Calculated properties

SrCuScS3 in Cmcm, #63, temperature: 300, mass of: Sr, mass: 137.3 | Boltzmann equation in the hybrid HSE06, with Sr's mass set to 137.3 | proportion of lattice thermal conductivity due to interband phonon tunnelling at 300 K (Boltzmann transport, HSE06, modified mass for one element) 7.08 % | four-phonon scattering fraction for heat-carrying phonons at 300 K (BTE, HSE06, one element's mass changed) 10.7 % | κL-weighted median phonon MFP at 300 K (HSE06 BTE, one element's atomic mass modified) 13.3 nm | a-axis lattice thermal conductivity at 300 K (BTE, HSE06, atomic mass of one element modified) 3.85 W/m-K | b-axis lattice thermal conductivity κ_lat at 300 K with mass substitution on one element (HSE06, phonon BTE) 2.01 W/m-K | κph parallel to c at 300 K from the Peierls–Boltzmann equation at the HSE06 level, with one element assigned a different mass 1.82 W/m-K
CdSnSbP in Cc, #9, temperature: 300, mass of: P, mass: 121.8 | Boltzmann equation in the hybrid HSE06, with P's mass set to 121.8 | proportion of lattice thermal conductivity due to interband phonon tunnelling at 300 K (Boltzmann transport, HSE06, modified mass for one element) 1.00 % | four-phonon scattering fraction for heat-carrying phonons at 300 K (BTE, HSE06, one element's mass changed) 11.0 % | κL-weighted median phonon MFP at 300 K (HSE06 BTE, one element's atomic mass modified) 214.6 nm | a-axis lattice thermal conductivity at 300 K (BTE, HSE06, atomic mass of one element modified) 6.89 W/m-K | b-axis lattice thermal conductivity κ_lat at 300 K with mass substitution on one element (HSE06, phonon BTE) 6.56 W/m-K | κph parallel to c at 300 K from the Peierls–Boltzmann equation at the HSE06 level, with one element assigned a different mass 7.25 W/m-K
orthorhombic ZnGeN2 in Pna21, #33, temperature: 300, mass of: Zn, mass: 24.3 | Boltzmann equation in the hybrid HSE06, with Zn's mass set to 24.3 | proportion of lattice thermal conductivity due to interband phonon tunnelling at 300 K (Boltzmann transport, HSE06, modified mass for one element) 0.31 % | four-phonon scattering fraction for heat-carrying phonons at 300 K (BTE, HSE06, one element's mass changed) 2.6 % | κL-weighted median phonon MFP at 300 K (HSE06 BTE, one element's atomic mass modified) 652.0 nm | a-axis lattice thermal conductivity at 300 K (BTE, HSE06, atomic mass of one element modified) 79.51 W/m-K | b-axis lattice thermal conductivity κ_lat at 300 K with mass substitution on one element (HSE06, phonon BTE) 81.06 W/m-K | κph parallel to c at 300 K from the Peierls–Boltzmann equation at the HSE06 level, with one element assigned a different mass 82.59 W/m-K
Mg2ZnS3 in Cmc21, #36, temperature: 300, mass of: Mg, mass: 65.4 | Boltzmann equation in the hybrid HSE06, with Mg's mass set to 65.4 | proportion of lattice thermal conductivity due to interband phonon tunnelling at 300 K (Boltzmann transport, HSE06, modified mass for one element) 1.00 % | four-phonon scattering fraction for heat-carrying phonons at 300 K (BTE, HSE06, one element's mass changed) 17.0 % | κL-weighted median phonon MFP at 300 K (HSE06 BTE, one element's atomic mass modified) 244.7 nm | a-axis lattice thermal conductivity at 300 K (BTE, HSE06, atomic mass of one element modified) 21.70 W/m-K | b-axis lattice thermal conductivity κ_lat at 300 K with mass substitution on one element (HSE06, phonon BTE) 24.03 W/m-K | κph parallel to c at 300 K from the Peierls–Boltzmann equation at the HSE06 level, with one element assigned a different mass 23.01 W/m-K
MgZn3S4 in P-43m, temperature: 300, mass of: Mg, mass: 112.4 | Boltzmann equation in the hybrid HSE06, with Mg's mass set to 112.4 | proportion of lattice thermal conductivity due to interband phonon tunnelling at 300 K (Boltzmann transport, HSE06, modified mass for one element) 0.87 % | four-phonon scattering fraction for heat-carrying phonons at 300 K (BTE, HSE06, one element's mass changed) 14.1 % | κL-weighted median phonon MFP at 300 K (HSE06 BTE, one element's atomic mass modified) 288.7 nm | a-axis lattice thermal conductivity at 300 K (BTE, HSE06, atomic mass of one element modified) 21.85 W/m-K | b-axis lattice thermal conductivity κ_lat at 300 K with mass substitution on one element (HSE06, phonon BTE) 21.85 W/m-K | κph parallel to c at 300 K from the Peierls–Boltzmann equation at the HSE06 level, with one element assigned a different mass 21.85 W/m-K
scheelite-type CaMoO4 in I41/a, temperature: 300, mass of: Ca, mass: 87.6 | Boltzmann equation in the hybrid HSE06, with Ca's mass set to 87.6 | proportion of lattice thermal conductivity due to interband phonon tunnelling at 300 K (Boltzmann transport, HSE06, modified mass for one element) 12.91 % | four-phonon scattering fraction for heat-carrying phonons at 300 K (BTE, HSE06, one element's mass changed) 8.7 % | κL-weighted median phonon MFP at 300 K (HSE06 BTE, one element's atomic mass modified) 7.9 nm | a-axis lattice thermal conductivity at 300 K (BTE, HSE06, atomic mass of one element modified) 2.96 W/m-K | b-axis lattice thermal conductivity κ_lat at 300 K with mass substitution on one element (HSE06, phonon BTE) 2.96 W/m-K | κph parallel to c at 300 K from the Peierls–Boltzmann equation at the HSE06 level, with one element assigned a different mass 2.64 W/m-K
BaMg2Sb2 in P-3m1, #164, temperature: 300, mass of: Mg, mass: 65.4 | Boltzmann equation in the hybrid HSE06, with Mg's mass set to 65.4 | proportion of lattice thermal conductivity due to interband phonon tunnelling at 300 K (Boltzmann transport, HSE06, modified mass for one element) 1.55 % | four-phonon scattering fraction for heat-carrying phonons at 300 K (BTE, HSE06, one element's mass changed) 7.1 % | κL-weighted median phonon MFP at 300 K (HSE06 BTE, one element's atomic mass modified) 26.3 nm | a-axis lattice thermal conductivity at 300 K (BTE, HSE06, atomic mass of one element modified) 4.22 W/m-K | b-axis lattice thermal conductivity κ_lat at 300 K with mass substitution on one element (HSE06, phonon BTE) 4.22 W/m-K | κph parallel to c at 300 K from the Peierls–Boltzmann equation at the HSE06 level, with one element assigned a different mass 3.70 W/m-K